Computed values

formula & symmetry & case & method & remark & E$_b$ (Marcus), hole capture, q = -1 [eV] \\
\hline
monoclinic HfO$_2$ & No. 14 & $\mathrm{Ca_{Hf}}$ center, net spin moment: 0 μB for charge 0, 1 μB for charge -1, metastable defect configuration for charge -1 & HISS & one charge is never the lowest (negative U); the carrier changes its orbital on the way; one vibration describes it poorly; the host also self-traps holes; from an extrapolated curve; such barriers missed their lab check, and real ones can be far lower & 0.23 \\
quartz (SiO$_2$) & No. 154 & $\mathrm{Sc_{Si}}$ center, total magnetization (μB): 1 for q = 0, 0 for q = -1 & HISS & the carrier changes its orbital on the way; such barriers missed their lab check, and real ones can be far lower & 0.05 \\